DFT results

an O vacancy near the interface of amorphous HfO2 on monolayer MoS2, 4.2 Å into the amorphous HfO2 from interface 1, at a site bonded to 3 Hf by r2SCAN+rVV10 (remark: one site in one model; one charge is only metastable; the same calculation in HSE06 missed its lab check) -> thermodynamic charge transition level ε(+1/0) relative to the valence band maximum of monolayer MoS₂ 2.34 eV